Calculated properties

HgS, (110) film, about 12 Å thick, with Te for the outermost S; LDA; electron work function 4.86 eV
NbMoN2 [P-6m2]; PBE (remark: doubtful: it includes the strain energy of another functional's geometry); E$_{f}$ -0.72 eV per atom
Au2In2SnSb [Pmm2], Ag substituting for In (site 1 of 4), 1 in 8; LAK; DOS near E$_{F}$ (about ±0.4 eV) 0.324 states/eV per atom
In$_{2}$SeS [P6$_{3}$mc, no. 186], atomically thin sheet, thickness of 3 layers; r2SCAN; electron band mass 0.20 m₀
HfZrO4 [I41/a], (110) surface, 3.6 Å film; PBEsol; theoretical VBM–CBM gap 3.64 eV
scandium cadmium indium oxide ScCdInO$_{4}$ [R3m, no. 160]; MACE-MPA-0 (machine-learned potential); V/N 14.2 Å³/atom
titanium zirconium oxide TiZrO$_{4}$ [P2$_{1}$/c, no. 14]; PBE; calculated density 4.768 g/cc; mean distance to the closest neighbouring atom 1.984 angstrom; cell parameter a 5.663 angstrom; cell length b 4.788 angstrom; c 5.677 angstrom; β (conventional cell) 113.2 °; vs lab value: TiZrO4 (orthorhombic, Pbcn): density 5.15 g/cm³ (theoretical density from unit cell)
TiSnSe4 [P2/m], sheet, 1 layer; optB88-vdW; electron work function 5.92 eV